{"formula": "clean Au(111) single-crystal surface", "case": "ordered monolayer of the alcohol C10H5F17O (R-OH → RO* + ½ H2, R = 1H,1H,2H,2H-perfluorodecyl), 3.43 molecules per nm², 1 per cell", "xc": "r²SCAN+rVV10 on rev-vdW-DF2 geometries", "remark": "not checked against measurements; without the herringbone reconstruction", "reaction energy per molecule (from the uncoated surface and the gas, negative if favourable) [eV]": -0.06, "work function of the uncoated surface [eV]": 5.28}
{"formula": "an As vacancy near the interface of pseudomorphic Al0.25Ga0.75As on GaAs(001)", "case": "9.2 Å into the GaAs from interface 1, at a site bonded to 4 Ga", "xc": "TASK", "remark": "one site in one model; a metastable level in HSE06; the same calculation in HSE06 missed its lab check", "transition level above valence band of GaAs (+1/0) [eV]": 0.68, "transition level above valence band of GaAs (0/-1) [eV]": 0.58}
{"formula": "monoclinic HfO2", "sg": "P21/c", "case": "Sn on Hf's site next to Ti on Hf's site, charge +1, spin 1/2, about C1 symmetry, nucleus: O with 1 Ti at 1.89 Å and 2 Hf at 2.16 to 2.21 Å, 2.58 Å from the atom with the most spin", "xc": "r²SCAN on HSE06 geometries", "quadrupole coupling eQVzz/h of ¹⁷O [MHz]": -2.07, "net spin on the atom (in its Voronoi cell) [electrons]": 0.114}
{"formula": "MoN", "sg": "Pnma", "case": "sulfur trapped by the molybdenum vacancy, S next to 5 Mo and 4 N, host N displaced off the lattice sites, including the vacancy's formation, S taken from H2S with release of H2, removed Mo referred to the pure element", "xc": "DFT (r2SCAN)", "remark": "not checked against measurements; the defect's cell may have distorted, which slightly raises its energy", "solution energy (without zero-point energy) [eV]": 3.81, "solution energy (with zero-point energy) [eV]": 3.75}
{"formula": "SiO2(101) (α-cristobalite, 4.9 single silanols/nm²)", "case": "reaction O-Sn(NMe2)3* + N2H4 → O-Sn(NMe2)2(NHNH2)* + HNMe2 (co-reactant's ligand exchange; following O-H* + Sn(NMe2)4 → O-Sn(NMe2)3* + HNMe2; the grafted Sn is bonded to one O of the surface), 1.63 nm² cell", "xc": "HSE06-D3(BJ)//r²SCAN+rVV10", "remark": "not checked against measurements", "adsorption energy before reaction (negative if bound) [eV]": -0.78, "reaction energy (from the separated reactants to the separated products) [eV]": -0.10, "reaction energy (from the separated reactants to the separated products, at the best site found) [eV]": -0.20, "reaction energy (from the separated reactants to the adsorbed products, before desorption) [eV]": -0.71, "desorption energy of the gaseous product [eV]": 0.61}
{"formula": "strontium and titanium co-doped zinc blende AlN, 12.5 at.% Sr and 12.5 at.% Ti on the cation sublattice", "case": "stress-free, one quasi-random Al36Sr6Ti6N48 cell", "xc": "r²SCAN+rVV10", "remark": "not checked against measurements", "energy relative to the wurtzite phase [meV per formula unit]": 63.2}
{"formula": "Pca2₁ ZrO2:C (1.56% anion-site substitution, 1.56% of O sites vacant for charge compensation)", "case": "stress-free, Zr32CO62 cell, uniform polarization reversal through the tetragonal structure", "xc": "DFT (PBEsol)", "remark": "not checked against measurements", "switching barrier [meV per formula unit]": 17.4, "energy of the reversed state relative to the start, with the dopants left in place [meV per formula unit]": -0.1, "spontaneous polarization (half the charge switched along c) [μC/cm²]": 47.0}
{"formula": "interfacial N dangling bond backed by two Ga and one Al, with H added, in Si3N4 on the polar faces of Al0.25Ga0.75N", "case": "1.1 Å into the Al0.25Ga0.75N from interface 2, the N face, (000-1), of Al0.25Ga0.75N against Si3N4", "xc": "HISS", "remark": "one site in one model; shallow levels aren't counted; a lower structure may be missing", "stable charge across the gap of Al0.25Ga0.75N [e]": 0.00}
{"formula": "amorphous In-Ga-Zn oxide (In:Ga:Zn = 2:3:1)", "case": "O atom (neighbours Ga at 1.87 Å (which has 4 O), Ga at 1.88 Å (4 O), In at 2.09 Å (4 O); 3.1 Å from the defect) at an O vacancy holding one H (charge +1; as H on metal; the missing O was bonded to 2 In and 2 Ga; nearest metals Ga at 1.9 Å, Ga at 2.4 Å, In at 2.4 Å, In at 2.8 Å and In at 3.4 Å)", "xc": "DFT (r2SCAN)", "remark": "not checked against measurements; a learned potential made the glass; without the cell's charged background, about 0.2 eV higher per unit of positive charge; with the core hole its sign may differ", "initial-state O 1s binding-energy shift (relative to its element's mean in the defect-free film) [eV]": 0.49, "initial-state O 1s binding-energy shift (relative to the same atom without the defect) [eV]": 0.30}
{"formula": "(0001) surface of α-Al2O3, hydroxylated with 15.3 bridging OH per nm²", "case": "reaction O-BCl2* + H2O → O-BCl(OH)* + HCl (co-reactant's ligand exchange; following O-H* + BCl3 → O-BCl2* + HCl; the grafted B is bonded to one O of the surface), 1.37 nm² cell", "xc": "r²SCAN+rVV10", "remark": "this method missed its lab check on barriers; a lower path may exist", "activation barrier (from the adsorbed state) [eV]": 0.43, "transition-state energy (relative to the separated reactants) [eV]": -0.29, "reverse barrier (from the adsorbed products) [eV]": 0.84, "overall barrier (largest rise from any state to a later one, desorption included) [eV]": 0.48}
{"formula": "gaseous SiCl2(SH)", "case": "name: dichloro(sulfanyl)silicon", "xc": "binary-encounter-Bethe (BEB) theory on G0W0 levels//ωB97X-D3(BJ)", "remark": "not checked against measurements", "electron energy at the peak of the ionization cross section [eV]": 64}
{"formula": "amorphous In-Ga-Zn oxide (In:Ga:Zn = 3:1:1)", "case": "In atom (neighbours O at 1.99, 2.06, 2.18, 2.29 and 2.61 Å; nearest metal In at 3.16 Å; 2.46 Å from the defect) at an O vacancy (charge +2; the missing O was bonded to 3 In; nearest metals In at 2.2 Å, In at 2.5 Å, In at 3.1 Å, Ga at 3.5 Å and In at 3.5 Å)", "xc": "DFT (r2SCAN)", "remark": "not checked against measurements; a learned potential made the glass; without the cell's charged background, about 0.2 eV higher per unit of positive charge; with the core hole its sign may differ", "initial-state In 1s binding-energy shift (relative to its element's mean in the defect-free film) [eV]": 0.91, "initial-state In 1s binding-energy shift (relative to the same atom without the defect) [eV]": 0.94}
{"formula": "Hf-substituted 2H-MoSe2 (P63/mmc, 4.17% of Mo replaced, N_Hf = 6.7×10²⁰ cm⁻³)", "case": "bulk layered crystal, periodic array of neutral dopants, at the undoped r2SCAN+rVV10 lattice, no spin-orbit coupling", "xc": "LAK on r²SCAN+rVV10 geometries", "remark": "not checked against measurements; its carriers are neither clearly free nor bound", "shift of the valence band edge on doping (aligned at the host's cores) [eV]": 0.116, "spectral weight kept by the valence band edge [%]": 86, "share of the valence band edge on Hf [%]": 2.9, "shift of the conduction band edge on doping (aligned at the host's cores) [eV]": 0.044, "spectral weight kept by the conduction band edge [%]": 95, "share of the conduction band edge on Hf [%]": 0.2}
{"formula": "AlRu", "sg": "Pm-3m", "case": "Y impurity, rich limits set by the pure elements or spontaneous vacancies, ignoring other compounds", "xc": "RPBE on r²SCAN geometries", "remark": "the same calculation in r2SCAN missed its lab check; this route is in doubt", "equilibrium activation energy of diffusion by Ru vacancies, from its most stable site (Ru-rich) [eV]": 4.34, "equilibrium activation energy of diffusion by Al vacancies, from its most stable site (Ru-rich) [eV]": 4.95, "equilibrium activation energy of diffusion by Ru vacancies, from its most stable site (Al-rich) [eV]": 2.16, "equilibrium activation energy of diffusion by Al vacancies, from its most stable site (Al-rich) [eV]": 7.85}
{"formula": "amorphous In-Ga-Zn oxide (In:Ga:Zn = 1:1:4)", "case": "Zn atom (bonded to 4 O; 3.76 Å from the defect) at interstitial H (charge -1; as a hydroxyl; nearest metals Zn at 2.3 Å, Zn at 2.5 Å, Zn at 2.5 Å, Zn at 2.6 Å and Ga at 2.9 Å)", "xc": "DFT (r2SCAN)", "remark": "such values missed their lab check; a learned potential made the glass; it may ionize in a larger cell; metals trap two of the electrons, and in HSE06 such forms are almost never as stable as charge +1; includes a lasting rearrangement of the glass", "quadrupole coupling C_Q of ⁶⁷Zn [MHz]": -20.4, "field-gradient asymmetry η": 0.79}
{"formula": "non-crystalline silicon oxycarbide containing 9 atom % C but no H (simulation cell Si42C10O64)", "case": "reaction Si-C + HCl → Si-Cl + H-C of one molecule with one Si-C bond, at one 1.88 Å bond picked for a low product, with the attacked Si bonded to 3 O and 1 C, and the leaving C to 4 Si at angles of 108°, 110° and 128° to the bond, in the product", "xc": "r²SCAN+rVV10", "remark": "the glass is a bond-switching model", "distance from the attacked Si to the leaving C [Å]": 3.76, "distance from the attacked Si to the molecule's Cl [Å]": 2.01, "distance from the molecule's Cl to the transferred H [Å]": 4.60, "distance from the leaving C to the transferred H [Å]": 1.09}